## Ta4Al (Fmmm)
PBEsol results
E_form: -0.06 eV/atom
measured: Ta4Al (phase not stated): formation enthalpy = -43.5 kJ/mol (298 K, Knudsen effusion mass spectrometry)